Within r2SCAN, monoclinic Zn2Ge2As3P (C2, #5) is found to have a largest longitudinal piezoelectric stress constant of 0.16 C m⁻², a maximum longitudinal piezoelectric strain coefficient of 1.2 pC/N, a max. shear d coefficient of 2.7 pC/N, an abs(d_h) of 0.5 pC/N, a longitudinal g_max of 9.9 mV m/N and a maximum thickness-mode electromechanical coupling coefficient k_t² of 0.1 %.
Within r2SCAN, tetragonal magnesium zirconium platinum antimonide (MgZrPt2Sb2) (I-42d, #122) is found to have a largest longitudinal piezoelectric stress constant of 0.26 C m⁻², a maximum longitudinal piezoelectric strain coefficient of 2.0 pC/N, a max. shear d coefficient of 4.7 pC/N, an abs(d_h) of 0.0 pC/N, a longitudinal g_max of 9.9 mV m/N and a maximum thickness-mode electromechanical coupling coefficient k_t² of 0.2 %.
Within r2SCAN, trigonal magnesium zinc antimonide (Mg2ZnSb2) (P3m1, #156) is found to have a largest longitudinal piezoelectric stress constant of 1.52 C m⁻², a maximum longitudinal piezoelectric strain coefficient of 33.0 pC/N, a max. shear d coefficient of 72.0 pC/N, an abs(d_h) of 8.8 pC/N, a longitudinal g_max of 94.5 mV m/N and a maximum thickness-mode electromechanical coupling coefficient k_t² of 8.2 %.
Within r²SCAN+rVV10 and r²SCAN, tetragonal Cu2BeSiTe4 (I-42m, #121) is found to have a largest longitudinal piezoelectric stress constant of 0.17 C m⁻², a maximum longitudinal piezoelectric strain coefficient of 2.0 pC/N, a max. shear d coefficient of 3.8 pC/N, an abs(d_h) of 0.0 pC/N, a longitudinal g_max of 18.8 mV m/N and a maximum thickness-mode electromechanical coupling coefficient k_t² of 0.2 %.
Within r²SCAN+U and HSE06, rhombohedral tantalum vanadium molybdenum oxide (TaV2MoO6) (R3, #146) is found to have a largest longitudinal piezoelectric stress constant of 0.79 C m⁻², a maximum longitudinal piezoelectric strain coefficient of 4.2 pC/N, a max. shear d coefficient of 8.0 pC/N, an abs(d_h) of 1.8 pC/N, a longitudinal g_max of 30.3 mV m/N and a maximum thickness-mode electromechanical coupling coefficient k_t² of 1.5 %.
Within r²SCAN+rVV10 and r²SCAN, BaAg2SiSe2S2 (C2) is found to have a largest longitudinal piezoelectric stress constant of 0.29 C m⁻², a maximum longitudinal piezoelectric strain coefficient of 7.7 pC/N, a max. shear d coefficient of 16.9 pC/N, an abs(d_h) of 3.6 pC/N, a longitudinal g_max of 70.6 mV m/N and a maximum thickness-mode electromechanical coupling coefficient k_t² of 1.3 %.
Within r2SCAN, beta-B2O3 is found to have a largest longitudinal piezoelectric stress constant of 0.75 C m⁻², a maximum longitudinal piezoelectric strain coefficient of 2.1 pC/N, a max. shear d coefficient of 4.3 pC/N, an abs(d_h) of 0.4 pC/N, a longitudinal g_max of 36.1 mV m/N and a maximum thickness-mode electromechanical coupling coefficient k_t² of 2.5 %.
Within r2SCAN, monoclinic niobium tungsten oxide (Nb12WO33) (C2, #5) is found to have a largest longitudinal piezoelectric stress constant of 1.50 C m⁻², a maximum longitudinal piezoelectric strain coefficient of 7.5 pC/N, a max. shear d coefficient of 8.7 pC/N, an abs(d_h) of 1.7 pC/N, a longitudinal g_max of 17.9 mV m/N and a maximum thickness-mode electromechanical coupling coefficient k_t² of 1.9 %.
Within r²SCAN+U and HSE06, orthorhombic PbNi(SeO3)2 (Cmc2_1, #36) is found to have a largest longitudinal piezoelectric stress constant of 1.38 C m⁻², a maximum longitudinal piezoelectric strain coefficient of 33.0 pC/N, a max. shear d coefficient of 85.2 pC/N, an abs(d_h) of 2.7 pC/N, a longitudinal g_max of 149 mV m/N and a maximum thickness-mode electromechanical coupling coefficient k_t² of 8.2 %.
Within r²SCAN+U and HSE06, rhombohedral magnesium manganese tin oxide (MgMn2SnO6) (R3, #146) is found to have a largest longitudinal piezoelectric stress constant of 0.59 C m⁻², a maximum longitudinal piezoelectric strain coefficient of 3.6 pC/N, a max. shear d coefficient of 7.4 pC/N, an abs(d_h) of 1.6 pC/N, a longitudinal g_max of 27.6 mV m/N and a maximum thickness-mode electromechanical coupling coefficient k_t² of 0.9 %.
tetragonal hafnium zirconium oxide (HfZrO4) (I4_1md, #109) was studied in r2SCAN, where its largest longitudinal piezoelectric stress constant equals 0.02 C m⁻², its maximum longitudinal piezoelectric strain coefficient equals 0.1 pC/N, its max. shear d coefficient equals 0.1 pC/N, its abs(d_h) equals 0.1 pC/N, its longitudinal g_max equals 0.2 mV m/N and its maximum thickness-mode electromechanical coupling coefficient k_t² equals 0.0 %.
Within PBEsol+U, orthorhombic barium iridium oxide (Ba5Ir2O10) (C222_1, #20) is found to have a largest longitudinal piezoelectric stress constant of 0.08 C m⁻², a maximum longitudinal piezoelectric strain coefficient of 1.3 pC/N, a max. shear d coefficient of 3.5 pC/N, an abs(d_h) of 0.0 pC/N, a longitudinal g_max of 5.5 mV m/N and a maximum thickness-mode electromechanical coupling coefficient k_t² of 0.0 %.
Within r²SCAN+rVV10 and r²SCAN, orthorhombic Ba2GeTe4 (Ama2, #40) is found to have a largest longitudinal piezoelectric stress constant of 0.53 C m⁻², a maximum longitudinal piezoelectric strain coefficient of 22.1 pC/N, a max. shear d coefficient of 42.5 pC/N, an abs(d_h) of 4.3 pC/N, a longitudinal g_max of 171 mV m/N and a maximum thickness-mode electromechanical coupling coefficient k_t² of 5.7 %.
Within r2SCAN, cubic BaSrMgTeO6 (F-43m, #216) is found to have a largest longitudinal piezoelectric stress constant of 0.35 C m⁻², a maximum longitudinal piezoelectric strain coefficient of 1.7 pC/N, a max. shear d coefficient of 3.0 pC/N, an abs(d_h) of 0.0 pC/N, a longitudinal g_max of 11.3 mV m/N and a maximum thickness-mode electromechanical coupling coefficient k_t² of 0.3 %.
tetragonal silver cadmium aluminum telluride (AgCd2AlTe4) (I-42m, #121) was studied in r²SCAN+rVV10 and r²SCAN, where its largest longitudinal piezoelectric stress constant equals 0.14 C m⁻², its maximum longitudinal piezoelectric strain coefficient equals 3.3 pC/N, its max. shear d coefficient equals 7.0 pC/N, its abs(d_h) equals 0.0 pC/N, its longitudinal g_max equals 36.1 mV m/N and its maximum thickness-mode electromechanical coupling coefficient k_t² equals 0.3 %.
Within r²SCAN and HSE06, hexagonal dysprosium nickel gallium sulfide (Dy3NiGaS7) (P6_3, #173) is found to have a largest longitudinal piezoelectric stress constant of 0.90 C m⁻², a maximum longitudinal piezoelectric strain coefficient of 10.6 pC/N, a max. shear d coefficient of 11.5 pC/N, an abs(d_h) of 3.8 pC/N, a longitudinal g_max of 74.4 mV m/N and a maximum thickness-mode electromechanical coupling coefficient k_t² of 5.0 %.